Computed values

Crystal  Case  Theory  Remark  Maximum energy along the proposed reaction path, relative to the separately adsorbed reactants [eV]
reaction MoO2(acac)2* + O* → MoO2(CH3C(O)CHC(CH2)O)(acac)* + OH* on Mo(321) precovered with 7.8 O per nm²  1.67 nm² cell, acac: acetylacetonate  rev-vdW-DF2  this method missed its lab check on clean surfaces' barriers; the layer rearranges into a higher form than its reference, and a lower one may exist; no saddle, and the path may rise further  1.25
Al(CH₃)₂* + RhCl₃* → Al(CH₃)₂Cl* + RhCl₂* step on the (110) surface of RhAl with mixed Al/Rh termination  -  RPBE//rev-vdW-DF2  close to its periodic image, so may depend on the cell's size; no saddle, as the path falls straight to the products  0.24